First-principles data

At the r2SCAN ΔSCF on r2SCAN+rVV10 geometries level, a surface O atom (bonded to Si, and to Al of the adsorbate; 0.4 Å below the adsorbate-free surface's top heavy atom) beside the adsorbed product of the step O-AlCl2* + NH3 → O-AlCl(NH2)* + HCl (earlier: AlCl3 monomer binds at O-H and loses Cl as HCl) on SiO₂(101) (α-cristobalite, single SiOH: 4.9 nm⁻²) (at a coverage of 0.61/nm²) (remark: its lab check passed, but had no case like this; the product may have lower forms) shows a binding energy Eb of the oxygen 1s level with respect to the vacuum level of the surface without adsorbates (calibrated to one measured line) of 537.04 eV, an EB(O 1s) − EB(substrate O 1s) of -0.93 eV, an O 1s XPS shift due to initial-state effects, measured from the substrate's own peak of -0.87 eV and a final-state contribution to the O 1s core-level shift relative to the substrate peak of -0.06 eV.
At the PBEsol ΔSCF on r2SCAN+rVV10 geometries level, a C atom (in C4HF5, which has no bond to the surface; bonded to 2 F and C; one of 2 alike) of reacted hexafluorobutadiene (split into C4HF5 (with H from the slab, with no bond to the surface) and HF (with H from the slab, with no bond to the surface)) on TiN(111), with a full layer of O in the places of the next N, and H on one O in three (coverage 1.08 per nm²) (remark: not checked against measurements; an idealized termination; other products may be lower; a charge-transfer final state, so the main line may lie higher) shows an EB(C 1s) + Φ(adsorbate-free surface) − EB(C 1s, C bonded to 2 F and C in C₄F₆ gas) of -3.92 eV.
At the r2SCAN + Landauer transport level, the bcc tungsten (110) junction containing 3.5 silicon atoms per square nanometre at the interface (layers listed bottom to top, close-packed directions aligned) (remark: this method missed its lab check on sharp joins of pure metals; an idealized interface) shows a RA of 0.909 fΩ m², a mean electron reflectivity of 42.1 % and a G/A (Landauer) of 0.4634 ×10¹⁵ S/m².
According to PBE0-D3(BJ), the gas-phase reaction GeCl2(OH)2 → GeCl2(OH) + OH has a length of the Ge-O bond to the dissociating ligand before dissociation of 1.737 Å, a total Mayer-Wiberg bond order to the leaving ligand of 0.83, a relaxed force constant (1/compliance constant) of the scissile bond of 444 N/m, a QTAIM charge of the leaving ligand in the reactant of -0.59 e and an electronic dissociation energy to unrelaxed fragments of 421 kJ/mol.
At the r2SCAN+rVV10 level, initially bare (110)-oriented InP after a surface uptake of 0.7 × 10¹⁴ HF/cm² (in-plane supercell area: 1.47 nm2) (remark: from a provisional projection) shows an initial mean ICOHP of intact P–In backbonds, surface P later bonded to 1 added H of -4.80 eV and a ⟨ICOHP⟩ of intact P–In backbonds, after modification, surface P with 1 added H of -4.25 eV.
At the r2SCAN+rVV10 level, a bilayer of α-In2Se3-type In2S3 (fourfold side up) on α-In2Se3-type In2S3 (fourfold side down) in AbBcA BaCcB stacking (sites lettered from the bottom, anions in capitals, doped by two symmetric gates, carriers at 300 K, atoms held fixed) (remark: not checked against measurements) shows a fraction of the doped electrons in layer 1 from the bottom at n = 0.3×10¹³ cm⁻² of 0.52, a fraction of the doped electrons in layer 2 from the bottom at n = 0.3×10¹³ cm⁻² of 0.48, a fraction of the doped electrons in layer 1 from the bottom at n = 1×10¹³ cm⁻² of 0.51, a fraction of the doped electrons in layer 2 from the bottom at n = 1×10¹³ cm⁻² of 0.49, a fraction of the doped electrons in layer 1 from the bottom at n = 3×10¹³ cm⁻² of 0.50 and a fraction of the doped electrons in layer 2 from the bottom at n = 3×10¹³ cm⁻² of 0.50.
At the r2SCAN+rVV10//rev-vdW-DF2 level, CH₃NHCH₂* → CH₃NHCH* + H* on Ru(0001) (remark: not checked against measurements) shows a reaction energy relative to isolated adsorbed species, without coadsorbate interactions of -0.25 eV.
According to r2SCAN+rVV10//rev-vdW-DF2, CH3C(O)CHCCH2 adsorbed on Si-terminated IrSi(011) (axes b < a < c) (remark: the same calculation in rev-vdW-DF2 missed its lab check on binding energies) has a harmonic ΔG_ads at 200 °C, 10 Pa of -1.72 eV, a harmonic ΔG_ads at 300 °C, 10 Pa of -1.40 eV and a harmonic ΔG_ads at 400 °C, 10 Pa of -1.08 eV.
At the PBEsol on HSE06 geometries level, the As_Zn defect in wurtzite ZnO (#186) (charge +2, spin 1/2, about C3v symmetry, nucleus: O with 1 As at 1.79 Å and 3 Zn at 2.16 Å, 1.79 Å from the atom with the most spin) (remark: this charge is never the stable one) shows an a_iso(¹⁷O) of -68.3 MHz, a ¹⁷O anisotropic hfi parameter (A∥ − a)/2 of -8.98 MHz, a ¹⁷O CQ of -6.01 MHz and a N↑ − N↓ in the atom's Voronoi cell of 0.058 electrons.
According to DFT (r2SCAN), vacancy-mediated migration of manganese in ZrN (#225) (occupying the N lattice site, associated with a missing N atom) (remark: this method missed its lab check) has an activation energy of diffusion at a fixed vacancy concentration of 2.48 eV.
At the r2SCAN+rVV10 level, the etch step NF3(g) → F (on 2 Hf) + NF2 (on 1 Hf) (NF3 breaking its N-F bond) on clean m-HfO₂(001) (in-plane supercell area: 1.06 nm2) (remark: the surface is metastable, as it has a lower form) shows a ZPE correction to Ea (from the adsorbed state) of -0.03 eV, a ZPE correction to ETS (referenced to separated reactants) of -0.01 eV, a zero-point energy change upon adsorption prior to reaction of 0.02 eV and a zero-point contribution to the reaction energy, referenced to the separated reactants and taken to the product of -0.01 eV.
According to harmonic transition-state theory on rev-vdW-DF2, the surface reaction Al(acac)Cl(ads) → AlCl(ads) + acac(ads) on the Al/Sc termination of Al₃Sc(111) (acac: acetylacetonate) (remark: this method missed its lab check on barriers; DFT didn't follow the whole path) has a decadic logarithm of the forward rate coefficient in s⁻¹ at 200 °C of 5.7, a decadic logarithm of the forward rate coefficient in s⁻¹ at 300 °C of 6.9, a decadic logarithm of the forward rate coefficient in s⁻¹ at 400 °C of 7.7 and a log10(k_rev/s⁻¹) at 300 °C, per site at unit coverages of 7.2.
At the LAK on r2SCAN geometries level, an O atom (bonded to 2 In and 1 Ga; 3.80 Å from the defect) at interstitial H (charge -1; as a hydroxyl; nearest metals Zn at 2.3 Å, Ga at 2.3 Å, In at 2.6 Å, In at 2.8 Å and In at 2.8 Å) in low-density amorphous structure of InGaZnO₄ at 4.75 grams per cubic centimetre (remark: such values missed their lab check; a learned potential made the glass; it may ionize in a larger cell; metals trap two of the electrons, and in HSE06 such forms are almost never as stable as charge +1; includes a lasting rearrangement of the glass) shows a nuclear quadrupole coupling constant C_Q of ¹⁷O of 4.23 MHz.
According to ωB97M-V/SMD//B3LYP-D4 with 12 explicit outer waters and a learned potential's vibrations, the aqueous conversion of [NbO(C6H5O2)(OH)2(H2O)] (octahedral, singlet, ligand bound by 1 phenolic O and 1 phenolic OH, protonated at coordinated phenolic O) to [NbO(C6H5O2)(OH)2(H2O)2] (octahedral, singlet, ligand bound by 1 phenolic O, protonated at phenolic O) (balanced by liquid water; ligand, in any protonation state: catecholate) (remark: not checked against measurements; unsure by about 10 kJ/mol) has a ΔG⦵ at 25 °C of 21.0 kJ/mol.
According to detailed balance with unit sticking on RPBE//rev-vdW-DF2, IrCl3 adsorbed on Ir(111) (remark: the same calculation in rev-vdW-DF2 missed its lab check on binding energies) has a log10 k_des (s⁻¹) at 200 °C of -13.1, a log10 k_des (s⁻¹) at 300 °C of -7.6 and a log10 k_des (s⁻¹) at 400 °C of -3.8.
According to BEEF-vdW on rev-vdW-DF2 geometries, an ordered monolayer of the thiol C12H26S (R-SH → RS* + ½ H2, R = dodecyl) on pristine Cu(111) (remark: this kind of calculation missed its lab check; without the metal adatoms that real thiolates bind) has a packing density with the lowest energy per molecule among 3.64, 4.55 and 5.21 of 4.55 molecules/nm².
According to PBE0-D3(BJ)//ωB97X-D3(BJ), gaseous ZnEt(iPr) (name: ethyl(isopropyl)zinc) (remark: not checked against measurements) has an adiabatic ionization potential of 7.62 eV.
At the r2SCAN+rVV10 level, the Mo(110)/w-Al₀.₆₇Sc₀.₃₃N(0001)/Mo(110) capacitor in short circuit (8 cation planes thick, ordered alloy with zigzag chains of the rarer cation, bcc Mo strained to fit the film, abrupt single-domain model, with 2/3 N added for each outermost cation at its top interface, polarized away from the top interface) (remark: not checked against measurements; an electrode reconstructed) shows an electric field across the film thickness (negative when opposing the polarisation) of -2.4 MV/cm.
At the r2SCAN+rVV10 level, an adatom of Na on free-standing monolayer phosphorene (remark: depends on the cell's size; not checked against measurements) shows a binding energy of the free neutral atom to the sheet (positive if bound) of 1.62 eV.
At the scalar-relativistic ωB97M-V level, a neutral P atom interacting with a neutral Cl atom in vacuum (lowest-energy electronic solution found, vs. two non-interacting atoms) (remark: not checked against measurements) shows an E_int at R = 0.45 Å of 871.3 eV, an E_int at R = 0.5 Å of 646.0 eV, an E_int at R = 0.6 Å of 380.9 eV, an E_int at R = 0.7 Å of 242.8 eV, an E_int at R = 0.8 Å of 163.7 eV and an E_int at R = 0.9 Å of 110.8 eV.
At the CCSD(T)//ωB97X-D3(BJ) level, dissociative electron attachment to gas-phase Te(NH₂)₂ producing Te(NH₂)⁻ and NH₂ (remark: not checked against measurements) shows a thermodynamic threshold energy at 0 K of 0.72 eV.
According to HSE06 on r2SCAN+rVV10 geometries, rock salt GaN with Zn on 4.17% of the cation sites and Ta on 2.08% of the cation sites (stress-free, one quasi-random Ga45Zn2TaN48 cell) (remark: not checked against measurements) has a valence-band maximum relative to that of the wurtzite phase, aligned at the anions of 0.15 eV and a LUMO level relative to the wurtzite phase's LUMO, aligned at the anions of -1.14 eV.
According to RPBE//rev-vdW-DF2, the reaction Al(CH3CH(CH2)CH3)2(hfac)* → Al(CH3CH(CH2)CH3)(hfac)* + CH3CH(CH2)CH3* on Al-terminated θ-CuAl2(001) (hfac: hexafluoroacetylacetonate) (remark: this method puts whole depositions too far uphill) has a reaction energy relative to isolated adsorbed species, without coadsorbate interactions of -0.63 eV.
At the transition-state theory on r2SCAN+rVV10 level, the reaction Si2H6(g) → Si2H5* + H* (dissociative adsorption) at the two atoms of one dimer (bare Si and bare Si) on clean Si(001)-2×1 (2.36 nm² cell) (remark: this method missed its lab check on barriers) shows a base-10 logarithm of the per-site rate (s⁻¹, per free site) of barrier crossing from the gas at 1 Torr and 400 °C of 4.1, a base-10 logarithm of the per-site rate (s⁻¹, per free site) of barrier crossing from the gas at 1 Torr and 600 °C of 3.5, a base-10 logarithm of the per-site rate (s⁻¹, per free site) of barrier crossing from the gas at 1 Torr and 800 °C of 3.1, a base-10 logarithm of the per-site rate (s⁻¹, per free site) of barrier crossing from the gas at 1 Torr and 1000 °C of 2.9, a log10 of the surface reaction rate constant in s⁻¹, starting from the adsorbed state, at 400 °C of 10.5 and a log10 of the surface reaction rate constant in s⁻¹, starting from the adsorbed state, at 600 °C of 10.8.
At the r2SCAN+rVV10//rev-vdW-DF2 level, solid HfSn(OtBu)6 (crystalline molecular solid of P3 symmetry, 3 formula units per primitive unit cell) (remark: the same calculation in rev-vdW-DF2 missed its lab check on differences between like compounds) shows a magnitude of the static lattice energy (vibrations neglected) of 139.6 kJ/mol and a molar enthalpy of sublimation at T = 298 K, taken as the electronic sublimation energy minus 2RT of 134.7 kJ/mol.
According to DFT-PBEsol, Ba-doped tetragonal (P42/nmc) Hf₀.₅Zr₀.₅O₂ with Ba on 6.25% of cation sites and compensating vacancies on 3.12% of O sites (epitaxial constraint: polar phase (111), biaxial strain +2%, orientation of lowest energy for this phase, 1 SQS, Hf₁₅Zr₁₅Ba₂O₆₂) (remark: the same calculation in r2SCAN+rVV10 missed its lab check; the tetragonal cell is distorted, and is tetragonal only on average) has a mean strain-clamped static permittivity, electronic plus ionic of 37.2, a strain-clamped static relative permittivity normal to the film, c axis at about 55° to the normal of 29.5, a lowest eigenvalue of the clamped static dielectric tensor of 26.6, an intermediate principal value of the clamped static dielectric tensor of 31.5 and a highest principal component of the static clamped-strain permittivity of 53.3.
At the DFT-PBEsol level, perovskite-phase BaTiO₃ with 1 yttrium and 1 niobium co-substituted for titanium in every 8 formula units (single-domain Cm phase, lowest-energy configuration sampled, clamped at its stress-free lattice, 0 K, pseudocubic axes ordered a ≤ b ≤ c) (remark: the same calculation in r2SCAN+rVV10 missed its lab check; seems to include a switch that may be irreversible; the cell is polar, so this may be a frozen ferroelectric's response) shows a dielectric constant along b between fields of ±1 MV/cm of 103, an induced polarisation along the b axis at 1 MV/cm, in the stiffer sense of 3.64 μC cm⁻², a dielectric energy density at 1 MV/cm applied in the less easily polarised sense of the b axis of 1.73 J/cm³, a field-induced polarization at 1 MV/cm along b in the softer sense of 14.47 μC cm⁻² and an energy storage density at 1 MV/cm along b, in the softer direction of 6.52 J/cm³.
According to transition-state theory on r2SCAN+rVV10, the reaction HfCl4 → HfCl3* + Cl* at a full inhibitor layer of (dimethylamino)trimethylsilane (bound by SiMe3(NMe2) + H* → SiC3H9* + C2H7N; 2.5 per nm²), less one molecule per cell, on disordered RuO₂ on Ru(0001) with an OH density of 3.8 nm⁻² (ruthenium native-oxide model) (1.57 nm² surface unit cell, gas-phase pressure of 10 Pa) (remark: not checked against measurements; one patch of a glass that a learned potential made; with estimated vibrations) has a log10 of the pre-exponential factor for the reaction from the adsorbed state in s⁻¹ at 250 °C of 13.1 and a log10 of the first-order rate constant for reaction of the adsorbed species, in s⁻¹, at 250 °C of -2.0.
According to ωB97M-V/SMD//B3LYP-D4 with 12 explicit outer waters and a learned potential's vibrations, the aqueous conversion of [Te(OH)3(H2O)2]⁺ (square pyramidal, singlet) to [Te(OH)3(H2O)3]⁺ (octahedral, singlet) (balanced by liquid water) (remark: not checked against measurements; unsure by about 10 kJ/mol) has a ΔG⦵ at 25 °C of 11.0 kJ/mol.
At the DD-RSH-CAM level, Sb on B's site in BN (F-43m) shows a distance between Sb and its nearest neighbor N in the +2 charge state of 1.85 Å, a distance of the Sb atom from the lattice site, charge +2 of 0.01 Å, a distance between Sb and its nearest neighbor N in the +1 charge state of 1.88 Å, a distance of the Sb atom from the lattice site, charge +1 of 0.17 Å, a distance between Sb and its nearest neighbor N in the 0 charge state of 1.90 Å and a distance of the Sb atom from the lattice site, charge 0 of 0.29 Å.
At the hybrid DFT (HSE06) level, Cr on Si's site in 4H-SiC (P63mc) (on the 2b site with 4 C neighbours at a mean 1.89 Å) (remark: this method missed its lab check on levels) shows a photoluminescence linewidth at 300 K for recombination of a valence-band hole with the defect in charge state -1 of 0.45 eV.
At the r2SCAN+rVV10 level, one H2 molecule in OSG network (SiCOH) of composition Si₂₇C₁₈O₄₅H₅₄ with 1.5 silicon atoms per CH3 group (at one cell's bottleneck, in a ring of 13 Si and 13 O atoms, centred 1.39 Å from the nearest atom of the undisturbed glass, closest contact H to H 2.20 Å, at the transition state) (remark: the glass is a bond-switching model) shows a highest harmonic normal-mode frequency of the gas species with the glass network fixed of 4410 cm^-1, a guest harm. vib. freq. (2nd highest, glass fixed) of 460 cm^-1, a guest harm. vib. freq. (3rd highest, glass fixed) of 240 cm^-1 and a 4th highest harmonic frequency from the guest-only partial Hessian of 210 cm^-1.